Computed values

DFT (r2SCAN) run on CaMgMn2Bi4 (space group Pmm2, No. 25), at 6 GPa finished: magnetic moment per atom = 0.0 Bohr magnetons per atom
PBE+U run on Li2CuCoO3 (space group P42/mnm, No. 136) finished: magnetic moment per atom = 0.3 Bohr magnetons per atom
WC run on YBiCr2O6 (space group R3, No. 146), biaxially strained by +2.4% in the (0001) plane finished: magnetic moment per atom = 0.6 Bohr magnetons per atom
B3LYP run on CoZnTe2 (space group P-4m2, No. 115), biaxially strained by +1.5% in the (001) plane finished: magnetic moment per atom = 0.0 Bohr magnetons per atom